Computed values

Q: What does r2SCAN give for LaPtZnGa2 [Imm2]?
A: The N(E_F) with SOC is 0.44 per eV per atom.